PBEsol gives LiMg2La (space group Fm-3m) (remark: without LO-TO splitting) a maximum zone-center phonon frequency (no LO-TO splitting) of 255 cm⁻¹.